formula, case, functional, remark, initial-state In 1s core-level binding energy shift relative to the In average in the defect-free film [eV], initial-state chemical shift of the In 1s XPS binding energy from the same atom's defect-free value [eV]
In-Zn-O in the amorphous phase (In:Zn at. ratio 1:3), "In atom (bonded to 6 O; 3.61 Å from the defect) at an O vacancy with one H 3.9 Å away (charge -1; as H on metal; the missing O was bonded to 1 In and 3 Zn; the metals nearest to the vacant site are Zn at 1.5 Å, Zn at 1.7 Å, Zn at 1.8 Å, Zn at 2.6 Å and Zn at 2.9 Å)", r2SCAN, "not checked against measurements; a learned potential made the glass; metals trap two of the electrons, and in HSE06 such forms are almost never as stable as charge +1; without the cell's charged background, about 0.2 eV higher per unit of positive charge; with the core hole its sign may differ", -0.38, -0.03